{"compound": "Pd5Mg", "space_group": "P-62m", "method": "r²SCAN", "mean atomic volume [A^3/atom]": 15.1}
{"compound": "In1 La3 S1", "space_group": "Pm3̄m", "method": "r²SCAN-L", "mean atomic volume [A^3/atom]": 33.3}
{"compound": "PrIrPt", "space_group": "Imma", "method": "r²SCAN", "mean atomic volume [A^3/atom]": 18.9}
{"compound": "Zr3TiP2Se4", "space_group": "Pm", "method": "r²SCAN+D3(BJ)", "mean atomic volume [A^3/atom]": 21.5}